Calculated properties

## K2HfWO6 (Fm-3m, cubic)
LAK results
calculated smallest valence-to-conduction band gap at the same k-point: 2.485 eV

## In2Ga3BP6 (Pmm2, orthorhombic), constrained to the In2Ga3BAs6 lattice
BEEF-vdW results
calculated smallest valence-to-conduction band gap at the same k-point: 0.465 eV

## Ca3SSe2 (P-3m1, trigonal), 0.5 GPa
MS2 results
calculated smallest valence-to-conduction band gap at the same k-point: 3.375 eV

## YAl3C3 (P63/mmc, hexagonal)
HSE06 results
calculated smallest valence-to-conduction band gap at the same k-point: 1.725 eV

## Ba2CaZn3O3S3 (R3), -1.5% biaxial strain in the (0001) plane
DD-r²SCANH results
calculated smallest valence-to-conduction band gap at the same k-point: 4.606 eV

## LuSc2Ga2N5 (R-3m, rhombohedral)
DD-r²SCANH results
calculated smallest valence-to-conduction band gap at the same k-point: 2.779 eV

## Ba4SeS2Te (Pmmm, orthorhombic)
r²SCAN0+SOC results
calculated smallest valence-to-conduction band gap at the same k-point: 3.349 eV

## HgZn4S5 (I-4, tetragonal), -0.8% equibiaxial strain in (001)
PBEsol results
calculated smallest valence-to-conduction band gap at the same k-point: 1.397 eV

## Cs2LiAlCl6 (Fm-3m, cubic), constrained to the Cs2LiScCl6 lattice
TASK results
calculated smallest valence-to-conduction band gap at the same k-point: 6.357 eV

## MgCdS2 (P4/mmm, tetragonal)
optB88-vdW results
calculated smallest valence-to-conduction band gap at the same k-point: 1.299 eV

## BaYBS4 (C2/m)
WC results
calculated smallest valence-to-conduction band gap at the same k-point: 1.550 eV

## Cd4S2SeTe (R3m, rhombohedral)
r²SCAN0+SOC results
calculated smallest valence-to-conduction band gap at the same k-point: 1.349 eV

## Al2PAs (P-4m2, tetragonal)
r²SCANh results
calculated smallest valence-to-conduction band gap at the same k-point: 2.281 eV

## Cd2ZnTe3 (P3m1, trigonal), (0001) biaxial strain, ε_∥ = +1%, ε_⊥ = 0
AM05 results
calculated smallest valence-to-conduction band gap at the same k-point: 0.659 eV

## Cu2TlGaS4 (I-4, tetragonal)
HSE06 results
calculated smallest valence-to-conduction band gap at the same k-point: 1.061 eV
orientationally averaged effective hole mass (harmonic average): 0.328 mₑ

## ScGaN2 (P2/m), +2.4% biaxial strain in the (100) plane, other dimensions held
TASK results
calculated smallest valence-to-conduction band gap at the same k-point: 2.098 eV